| Crystal | Space group | System | Functional | Remark | Overall reaction energy, normalized per atom removed [eV] |
|---|---|---|---|---|---|
| SnF4 in its bulk form | I4/mmm | etch reaction SnF4(s) + Htfac(g) → SnF3(tfac)(g) + HF(g) (tfac = trifluoroacetylacetonate) | rev-vdW-DF2//r2SCAN+rVV10 | only r2SCAN+rVV10 has a lab check's verdict | 1.28 |